First-principles data

Formula, Case, Functional, Remark, Result
decomposition of adsorbed SiF₃ to adsorbed SiF₂ and adsorbed F on the silicon-terminated (10-11) face of hexagonal MoSi₂, -, harmonic transition-state theory on RPBE//rev-vdW-DF2, -, decadic logarithm of the forward rate coefficient in s⁻¹ at 200 °C 11.2; decadic logarithm of the forward rate coefficient in s⁻¹ at 300 °C 11.4; decadic logarithm of the forward rate coefficient in s⁻¹ at 400 °C 11.5; log10 of the reverse reaction rate per site in s⁻¹ at unit coverages and 300 °C 10.9
"bond-breaking step SiH(CH₃)₃* → Si(CH₃)₃* + H* on fluorine-precovered iridium (111), 11.6 F nm⁻²", surface cell area 1.03 nm², harmonic transition-state theory on rev-vdW-DF2, "this method missed its lab check on clean surfaces' barriers; an adsorbed state may be short-lived; may be too fast, as any rise to the separated fragments isn't counted", decadic logarithm of the forward rate coefficient in s⁻¹ at 200 °C 10.7; decadic logarithm of the forward rate coefficient in s⁻¹ at 300 °C 10.7; decadic logarithm of the forward rate coefficient in s⁻¹ at 400 °C 10.8